Calculated properties

orthorhombic LaInO3, antisite lanthanum on the indium sublattice / r2SCAN with HSE06 band edges / ZPL position for electron capture by a center of charge +1: 3.81 eV / relaxation energy for electron capture in charge state +1: 1.09 eV / mean phonon energy of the q → q − 1 electron-capture transition with q = +1: 49 meV / lower bound on the Huang–Rhys factor S for electron capture in charge state +1: 22.2 / classical energy barrier to non-radiative electron capture by the defect in charge state +1: 1.70 eV / photoluminescence peak energy for radiative recombination of a conduction-band electron with the defect in charge state +1: 2.72 eV
HfMo2O8 (P-31c), Nb on Hf's site, site 4f at 1/3 2/3 0.03 / r2SCAN+rVV10 with HSE06 band edges / zero-phonon transition energy for hole capture by the q = 0 defect: 3.54 eV / relaxation energy for hole capture in charge state 0: 0.40 eV / mean phonon energy E_ph for capture of a hole by the 0 charge state: 108 meV / lower bound on the Huang–Rhys factor S for hole capture in charge state 0: 3.7 / classical hole capture barrier from the configuration coordinate diagram (initial charge 0): 6.14 eV / emission maximum assuming radiative hole capture by a center of charge 0: 3.14 eV